Computed values

crystal & space group & system & theory & remark & result \\
\hline
cyclo[CCCHCHCHCH]* + O* → cyclo[CCCCHCHCH]* + OH* on Ir(111) & - & - & r2SCAN+rVV10//rev-vdW-DF2 & not checked against measurements & reaction energy at infinite separation of the adsorbed species 0.89 eV \\
the gas-phase dissociative ionization e⁻ + SnMeBr2 → SnMeBr⁺ + Br + 2 e⁻ & - & - & PBE0-D3(BJ)//ωB97X-D3(BJ) & not checked against measurements & thermochemical threshold at 0 K 10.43 eV \\
HfF$_4$ (amorphous) & - & reaction Hf* + 4 F* + 2 Hacac(g) → Hf vacancy + HfF2(acac)2(g) + 2 HF(g) at a top Hf atom (originally bonded to 6 F), 1.39 nm² surface cell & ωB97M-V//r2SCAN+rVV10 & r2SCAN+rVV10 missed its lab check on which materials etch; one site of one small amorphous model & overall reaction energy per removed atom 2.30 eV \\
aqueous cleavage of the Si-O bond of Si(CH3)(OH)2-OSiH3 (a cluster model of a low-k organosilicate) by water (helped by NH4⁺) & - & extra explicit waters: 3, etchant: 1 M, mechanism: associative & ωB97M-V/C-PCM//B3LYP-D4 & this method missed its lab check & ΔG‡(25 °C, largest rise from reactants or any earlier minimum) 121.7 kJ mol⁻¹; log10 k (Eyring, per bond, k in s⁻¹, 25 °C, 1 M etchant) -8.5 \\
interstitial H in amorphous In-Ga-Zn-O with an In:Ga:Zn atomic ratio of 5:1:3 & - & 168-atom supercell, sample 3 & HISS + transition-state theory with r2SCAN prefactors & a learned potential made the glass; the activation energy is too high, to judge by measurements & log₁₀ D$_q$ (cm² s⁻¹), q = +1, at 100 °C -20.2; log₁₀ D$_q$ (cm² s⁻¹), q = +1, at 200 °C -16.3; log₁₀ D$_q$ (cm² s⁻¹), q = +1, at 300 °C -13.8; log₁₀ D$_q$ (cm² s⁻¹), q = +1, at 400 °C -12.1 \\
clean Cu(111) & - & HfCl4 adsorbed on a full inhibitor layer of 3-hexyne (bound by hexyne → C6H9* + ½ H2; 2.7 per nm²), in-plane cell area 1.48 nm², pressure of the gas 10 Pa & transition-state theory on rev-vdW-DF2//r2SCAN+rVV10 & not checked against measurements; the inhibitors move aside, over an unknown barrier; with estimated vibrations & log10 of the equilibrium fractional coverage by the intact molecule at 250 °C, ignoring reactions -7.1 \\
indium gallium oxide (amorphous, 3 In per 1 Ga) & - & O atom (bonded to 2 In and 1 Ga at 1.93 to 2.18 Å), defect-free quenched configuration #4 & r2SCAN with semicore states & such values missed their lab check; a learned potential made the glass & ¹⁷O quadrupole coupling constant (C_Q) 3.66 MHz \\
zinc-blende Si$_{0.5}$Ge$_{0.5}$ & - & H$_\text{i}$, an ordered alloy, charge 0, spin 1/2, about C3v symmetry, nucleus: Si with 4 Ge at 2.40 to 2.42 Å, 2.41 Å from the atom with the most spin, mean of 3 alike & DD-PBE0 on HSE06 geometries & this charge is never the stable one; probably depends on the cell's size; sensitive to the k-mesh; the isotropic part lacks core polarization & ²⁹Si Fermi contact term -0.94 MHz; silicon-29 dipolar hyperfine coupling constant (A∥ − A$_{iso}$)/2 -2.29 MHz \\
dissociative electron attachment to gas-phase ZrOF$_2$ yielding ZrOF⁻ + F & - & - & PBE0-D3(BJ)//ωB97X-D3(BJ) & not checked against measurements & thermochemical threshold at 0 K 5.03 eV \\
m-HfO$_2$ & - & As$_\text{O}$, charge -1, on the O site with 3 Hf at 2.04 to 2.14 Å, atom: Hf with 6 O at 2.05 to 2.35 Å and 1 As at 2.44 Å, 2.4 Å from the defect & r2SCAN ΔSCF & such values missed their lab check, which had only other elements; the frozen core may make Hf's shifts 10 to 20% too large & Hf 4f BE shift vs. pristine crystal -0.97 eV; initial-state component of the hafnium 4f XPS chemical shift, referenced to the defect-free host -0.55 eV; final-state contribution to the Hf 4f core-level shift relative to the perfect crystal -0.42 eV \\
C2H4 adsorbed on Si(110), with one H on each top Si atom & - & coverage 0.80 per nm², reacted: C2H5 (with H from the surface, on Si) & ωB97M-V//r2SCAN+rVV10 & not checked against measurements; other products may be lower & adsorption energy of the reacted state relative to the gas-phase molecule (negative if exothermic) -1.54 eV \\
the reaction MoCl5* + BH2* → MoCl4* + BH2Cl* on Mo(321) & - & - & r2SCAN+rVV10//rev-vdW-DF2 & this method puts whole depositions too far uphill & reaction energy at infinite separation of the adsorbed species 0.41 eV \\
clean (110)-oriented RuAl surface & - & O atom (in CO; bonded to C) of reacted Mo(CO)6 (split into C5MoO5 (on Al and Ru) and CO (on Al and Ru)), at a coverage of 1.00/nm² & RPBE ΔSCF on r2SCAN+rVV10 geometries & not checked against measurements; other products may be lower & O 1s binding energy plus the adsorbate-free surface's work function, minus the 1s binding energy of O bonded to C in gaseous hexacarbonylmolybdenum -4.24 eV \\
bare Ru(0001) & - & reaction Ru(PhEt)(Et-chd) → Ru(PhEt)* + Et-chd* (Ru(PhEt)(Et-chd) = (1-ethyl-1,4-cyclohexadiene)(ethylbenzene)ruthenium) at a full inhibitor layer of acetylacetone (enol) (bound by Hacac → C5H7O2* + ½ H2; 2.5 per nm²), less one molecule per cell,, 1.57 nm² cell, gas at 10 Pa & transition-state theory on rev-vdW-DF2//r2SCAN+rVV10 & not checked against measurements; from a constrained structure, not a true saddle; the inhibitors move aside, over an unknown barrier; with estimated vibrations & log10 of the forward rate constant from the adsorbed state (s⁻¹) at 250 °C -10.2 \\
amorphous In-Zn oxide (In:Zn = 2:1) & - & Zn atom (neighbours O at 1.97, 1.98, 1.98 and 2.01 Å; H at 1.72 Å; nearest metal Zn at 2.80 Å; 1.72 Å from the defect) at interstitial H (charge 0; as H on metal; nearest metals Zn at 1.7 Å, In at 2.3 Å, Zn at 2.4 Å, Zn at 2.6 Å and In at 3.2 Å) & LAK on r2SCAN geometries & a learned potential made the glass; the structure isn't a minimum in HSE06; the isotropic part lacks core polarization; this form is never the stable one in HSE06 & A$_{iso}$(⁶⁷Zn) -64.3 MHz; principal value of A(⁶⁷Zn) with the smallest magnitude -40.5 MHz; intermediate-magnitude principal component of the zinc-67 hyperfine interaction -68.4 MHz; principal ⁶⁷Zn HFCC (largest in magnitude) -84.0 MHz \\
Co & #194 & (0001) cleavage with Cu replacing Co atoms at the fracture plane, Cu coverage 4.78 atoms nm⁻² or 1 per 4 primitive 1×1 cells, no net cell charge, cleavage through a 1.98 Å interlayer gap & r2SCAN+rVV10 on rescaled PBEsol geometries & not checked against measurements & change in rigid work of separation per Cu atom relative to the pure crystal -0.28 eV; ideal cleavage strength (rigid separation, estimated at the opening where the PBEsol stress peaks) 35.1 GPa; relative change in cohesive strength vs. the pure crystal (estimated at the separation where the PBEsol traction peaks) -4.9 % \\